- Y2LuScS6 (C2/m, monoclinic): PBEsol electron effective mass 0.58 m₀
- Pb4CaTe5 (R-3m, rhombohedral): PBEsol harmonic mean of the directional hole effective masses 0.137 m₀